Simulation summary

interstitial H in amorphous In-W oxide (In:W = 5:1) (charge +1, as a hydroxyl whose O is bonded to In at 2.22 Å, In at 2.29 Å, In at 2.31 Å, with the next O 1.92 Å from H) was studied in DFT (r2SCAN) (remark: a learned potential made the glass; this method's wavenumbers just missed their lab check), where its calculated harmonic O-H stretch frequency equals 3412 cm^-1, its d_O-H equals 0.984 angstrom and its Bader charge on H equals 0.64 e.
H at an interstitial site in amorphous In-Si-Zn oxide (In:Si:Zn = 3:1:2 at. ratio) (q = +1, hydroxyl site: O coordinated by Zn (2.07 Å), In (2.19 Å), In (2.27 Å), next O 1.85 Å away from H) was studied in DFT (r2SCAN) (remark: a learned potential made the glass; this method's wavenumbers just missed their lab check), where its calculated harmonic O-H stretch frequency equals 3503 cm^-1, its d_O-H equals 0.979 angstrom and its Bader charge on H equals 0.61 e.